Q: What does PET-OMat-S (machine-learned potential) give for Ti6C5 (C2/m, no. 12)?
A: The formation enthalpy is -0.90 eV/atom.